Computed values

With LDA, we obtain for Hf4Ni5Y (space group P4/mmm) an electronic DOS in a window of about ±0.2 eV centered on the Fermi energy of 0.851 states/eV per atom.